{"formula": "dissociation of adsorbed Ta(CH3)Cl2 to adsorbed TaCl2 and CH3 on N-terminated ε-TaN(10-11)", "xc": "optB88-vdW//rev-vdW-DF2", "remark": "this method puts whole depositions too far uphill", "ΔE_r (each adsorbed species calculated separately) [eV]": -0.19}
{"formula": "polar orthorhombic (Pca21) ZrO2 with In on 6.25% of the cation sites and compensating vacancies on 1.56% of the O sites", "case": "(111) film at -2% biaxial strain, one quasi-random Zr30In2O63 cell, uniform polarization reversal with oxygen crossing the cation planes, through Pbcm", "xc": "PBEsol", "remark": "the same calculation in r2SCAN+rVV10 missed its lab check; real films switch at far lower fields", "E_c (intrinsic, max. path slope, forward) [MV/cm]": 17.2, "intrinsic coercive field for backward switching, from the steepest slope of the energy path [MV/cm]": 14.2}